Computed values

compound & symmetry & functional & result \\
\hline
Y2Sc2Sn2N & I4/mmm & r2SCAN meta-GGA & mean interband ε2 from 800 to 2500 nm 19 \\
PtP$_2$O$_6$ & Pmna, no. 53 & HSE06 hybrid DFT & computed least direct gap 4.52 eV; computed band gap with spin-orbit coupling 4.21 eV; computed least direct gap with spin-orbit coupling 4.30 eV \\